When a single W adatom at a B step (with a triangular microfacet) of Mg(0001) is calculated with r2SCAN+rVV10 (remark: the adatom is metastable, as it's lower once it enters or rearranges the surface; functionals disagree on its spin), the distance to the nearest Mg atom (at the step's foot) is 2.75 Å and the magnitude of its Hirshfeld spin moment (at the step's foot) is 3.70 μB.